Calculated properties

Calculations on sodium mercury gallium sulfide (NaHg₂GaS₄) (I-42m, tetragonal) ((001) in-plane biaxial strain of +2.25%, no out-of-plane cell relaxation) with DFT-r2SCAN yield a direction-averaged hole mass m_h (harmonic mean) of 0.376 m₀, an E(ε) − E(0) of 8.188 meV/atom and a mean in-plane normal stress in the tension-positive convention of 2.332 GPa. Calculations on Y₂SeO₆ (I-42m, tetragonal) with DFT-PBEsol (remark: doubtful: two programs disagree under PBEsol) yield a direction-averaged hole mass m_h (harmonic mean) of 2.258 m₀. Calculations on Au2HgSiSe4 (Pmn21) with DFT-r2SCAN (remark: doubtful) yield a direction-averaged hole mass m_h (harmonic mean) of 0.757 m₀. With DFT-PBEsol, we obtain for lead hafnium manganese oxide (Pb₃HfMn₂O₉) (P-3m1, trigonal) a direction-averaged hole mass m_h (harmonic mean) of 0.952 m₀ and a maximum local spin moment of 2.531 μB. With WC, we obtain for Si₂CN₄ (Aea2, orthorhombic) (under uniaxial strain of +1% in the [010] direction, other dimensions fixed) (remark: doubtful) a direction-averaged hole mass m_h (harmonic mean) of 2.132 m₀. Calculations on ordered ZnS₀.₅Se₀.₂₅Te₀.₂₅ (Pm, monoclinic) with DFT (LDA) yield a direction-averaged hole mass m_h (harmonic mean) of 0.268 m₀. Calculations on C₆H₃I₂NSe₃ (P-1, triclinic) with TASK (remark: doubtful) yield a direction-averaged hole mass m_h (harmonic mean) of 2.613 m₀. Calculations on ordered Rb₀.₅K₀.₅CO (Cmcm, orthorhombic) with mBJ (remark: doubtful) yield a direction-averaged hole mass m_h (harmonic mean) of 4.164 m₀. Calculations on Au2CdSnS4 (Pmn21) (on the lattice of Au2CdGeS4) with DFT-r2SCAN (remark: doubtful) yield a direction-averaged hole mass m_h (harmonic mean) of 0.803 m₀. Calculations on MgGeAs₂ (I-42d, tetragonal) with AK13 yield a direction-averaged hole mass m_h (harmonic mean) of 0.310 m₀. With r²SCAN+D4, we obtain for C₆H₈B₂O₄ (P-1, triclinic) (biaxially strained by +2.4% in the (010) plane) (remark: doubtful) a direction-averaged hole mass m_h (harmonic mean) of 1.795 m₀. Calculations on Li2ThBi2 (P-3m1) with r²SCAN+rVV10 yield a direction-averaged hole mass m_h (harmonic mean) of 0.281 m₀. With TASK, we obtain for Pb3Sn2Se2Te3 (C2/m) a direction-averaged hole mass m_h (harmonic mean) of 0.095 m₀. Calculations on SnSi₄O₉ (C2, monoclinic) (at a pressure of 6 GPa) with DFT-PBEsol yield a direction-averaged hole mass m_h (harmonic mean) of 2.512 m₀. With vdW-DF3-opt1, we obtain for Hf₂Pt₂GaBi intermetallic (P-4m2, tetragonal) a direction-averaged hole mass m_h (harmonic mean) of 0.366 m₀, a Voigt–Reuss–Hill shear modulus of 55.60 GPa, an aggregate Young's modulus Y (VRH) of 147.7 GPa, a C11 of 226.1 GPa and a C12 of 89.56 GPa. With SCAN+rVV10, we obtain for potassium lanthanum yttrium oxide (K₂LaYO₄) (P2/m, monoclinic) a direction-averaged hole mass m_h (harmonic mean) of 1.196 m₀ and a median of the energy distribution of optical transitions of 9.489 eV. Calculations on Pb4Sn2S3Se3 (Cm) with MS-PBEl yield a direction-averaged hole mass m_h (harmonic mean) of 0.141 m₀. With r²SCAN+D3(BJ), we obtain for C₄H₄FN₃O (P2₁/c, monoclinic) (at a pressure of 4 GPa) a direction-averaged hole mass m_h (harmonic mean) of 3.841 m₀. Calculations on K3RbZnP2 (R3m) with DFT-PBEsol yield a direction-averaged hole mass m_h (harmonic mean) of 2.031 m₀. Calculations on CsSrBi (P4/nmm) (at 1 GPa) with DFT-r2SCAN (remark: doubtful) yield a direction-averaged hole mass m_h (harmonic mean) of 1.024 m₀. Calculations on Si2C3 (C2/m) (+2% uniaxial strain along [100]) with PBEsol+D3(BJ) yield a direction-averaged hole mass m_h (harmonic mean) of 0.432 m₀, an E(ε) − E(0) of 5.063 meV/atom and a uniaxial stress (tension positive) of 8.064 GPa. With DFT-HSE06, we obtain for barium lanthanum tantalum oxide (Ba₂LaTaO₆) (R-3, rhombohedral) (uniaxial [1-100] strain of +0.75%) (remark: doubtful) a direction-averaged hole mass m_h (harmonic mean) of 1.611 m₀. Calculations on AgCdSbS₄ (C2, monoclinic) (atomic ordering with C2 symmetry) with EV93 yield a direction-averaged hole mass m_h (harmonic mean) of 2.069 m₀. Calculations on cesium palladium oxide (Cs₂PdO₂) (Immm, orthorhombic) (constrained to the Rb₂PdO₂ lattice) with DFT-r2SCAN yield a direction-averaged hole mass m_h (harmonic mean) of 1.294 m₀, a Voigt–Reuss–Hill shear modulus of 40.80 GPa, an aggregate Young's modulus Y (VRH) of 108.2 GPa, a ν_H of 0.326 and an isotropic aggregate V_P of 4.596 km s⁻¹. With DFT-r2SCAN, we obtain for La₂Nb₂SiO₉ (C2/m, monoclinic) (remark: doubtful) a direction-averaged hole mass m_h (harmonic mean) of 3.476 m₀. Calculations on tin oxide (SnO) (Pmn2₁, orthorhombic) (biaxially strained by -1% in the (100) plane) with rev-vdW-DF2 yield a direction-averaged hole mass m_h (harmonic mean) of 0.902 m₀, an E(ε) − E(0) of 0.708 meV/atom and a mean in-plane normal stress in the tension-positive convention of -0.368 GPa. With DFT-PBEsol, we obtain for ordered InTe₀.₂₅S₀.₇₅ (P2₁, monoclinic) (remark: doubtful: it relaxed to a cell whose proportions differ from the given one's by over 8%) a direction-averaged hole mass m_h (harmonic mean) of 0.373 m₀ and an E − E(Pm ordering) of 2.118 meV/atom. Calculations on beryllium cadmium sulfide (BeCd₃S₄) (I-42m, tetragonal) (uniaxial [110] strain of -1%) with TASK yield a direction-averaged hole mass m_h (harmonic mean) of 0.494 m₀. With DFT-r2SCAN, we obtain for MgHF (Pmn2₁, orthorhombic) a direction-averaged hole mass m_h (harmonic mean) of 1.335 m₀ and a median of the energy distribution of optical transitions of 9.702 eV. With rSCAN, we obtain for SiO₂ (I-42d, tetragonal) (at a pressure of 6 GPa) (remark: doubtful) a direction-averaged hole mass m_h (harmonic mean) of 5.012 m₀. With vdW-DF2, we obtain for strontium niobium oxide (SrNb₂O₆) (P-31m, trigonal) (biaxially strained by -2.4% in the (0001) plane) (remark: doubtful) a direction-averaged hole mass m_h (harmonic mean) of 3.863 m₀. Calculations on strontium hafnium tin oxide (SrHfSn₂O₆) (F-43m, cubic) with r²SCAN+rVV10 (remark: doubtful) yield a direction-averaged hole mass m_h (harmonic mean) of 1.017 m₀.